Computed values

Formula	Symmetry	Functional	Remark	Result
monoclinic ZrSe₃(001) on top of rock-salt MgO(100)	-	r2SCAN+rVV10	-	ideal work of separation 0.341 J/m^2; shortest nearest-neighbor distance across the interface 3.24 Å; interface dipole Δ 0.00423 eV
zircon-type YVO₄(100) on top of monoclinic HgCdO₂(100)	-	r2SCAN+rVV10	-	ideal work of separation 1.14 J/m^2; shortest nearest-neighbor distance across the interface 2.33 Å; interface dipole Δ 0.935 eV
Im-3m Fe(110) on F-43m CdTe(110), fit 2	-	r2SCAN+rVV10	this method failed a lab check: work of separation	ideal work of separation 1.56 J/m^2
triclinic Ca₂V₂O₇(001) on top of hexagonal WS₂(0001)	-	r2SCAN+rVV10	-	ideal work of separation 0.356 J/m^2; shortest nearest-neighbor distance across the interface 2.77 Å; interface dipole Δ 0.0987 eV
film of trigonal BaMg₂As₂(0001) on cubic GaAs(110)	-	r2SCAN+rVV10 with HSE06 band edges	-	VBO (film − the substrate) -0.503 eV; CBO (film − the substrate) -0.235 eV
Pm-3m TiRu(111) on R-3m Bi2Se3(0001)	-	r2SCAN+rVV10 with HSE06 band edges	this method failed a lab check: a barrier's change between two metals on one substrate	p-type barrier height 1.27 eV
tetragonal CdSnAs₂(100) on top of cubic SrS(100)	-	r2SCAN+rVV10	-	ideal work of separation 0.266 J/m^2; shortest nearest-neighbor distance across the interface 3.18 Å; interface dipole Δ 0.236 eV
In0.5625Ga0.4375As0.25Sb0.75/In0.9375Al0.0625As on GaSb(001)	-	HSE06 with spin–orbit coupling	-	CBO (second layer − the first layer) -0.448 eV; VBO (first layer − the second layer) 0.606 eV; calculated band gap Eg of the first layer 0.200 eV; calculated band gap Eg of the second layer 0.359 eV
MnFe3Si4	R3	DFT (r2SCAN)	-	incompressibility 210 GPa
body-centered tetragonal In(110) on top of orthorhombic RuB₂(001), coincidence cell 2	-	r2SCAN+rVV10	-	ideal work of separation 2.55 J/m^2; shortest nearest-neighbor distance across the interface 2.38 Å; work function of the film minus that of the substrate 0.520 eV
film of orthorhombic PbCl₂(001) on monoclinic In₆S₇(001)	-	r2SCAN+rVV10 with HSE06 band edges	-	VBO (film − the substrate) -2.11 eV; CBO (film − the substrate) 1.45 eV
I41md NbAs(001) on P21212 Pd7Se4(010)	-	r2SCAN+rVV10	-	shortest nearest-neighbor distance across the interface 2.50 Å